Within LDA+SOC, intermetallic Ti₂TaNbMo₄ [P2/m] (1 + 1 superlattice) is found to have an electronic DOS in a window of about ±0.4 eV centered on the Fermi energy of 1.041 states/eV per atom.
Cr3Si-type Nb₃Pt was studied in rev-vdW-DF2, where its electronic DOS in a window of about ±0.4 eV centered on the Fermi energy equals 1.108 states/eV per atom.